Simulation summary

The initial uptake of bis(ethylcyclopentadienyl)ruthenium after the inhibitor 1-hexyne (100 Pa; a layer with a one-molecule gap in each cell wherever it stays) on bare Cu(111) vs. methylated amorphous SiO2 standing in for SiOCH, σ(Si-CH3) = 2.8 nm⁻², σ(OH) = 1.4 nm⁻² (under 10 Pa of precursor) was studied in transition-state theory on r2SCAN+rVV10 (no better than guessing on published processes) (remark: this method missed its lab check on sticking probabilities; first steps on ideal surfaces, not a film's selectivity; one patch of a glass that a learned potential made; the slab may have a lower form; this approach missed its lab check on selectivity; uptake on Cu(111) is rough; uptake on SiOCH may be too high), where its log10 of the uptake rate on Cu(111) over that on SiOCH (250 °C) equals -0.6 and its log10 of the uptake rate on Cu(111) over that on SiOCH (350 °C) equals -1.2.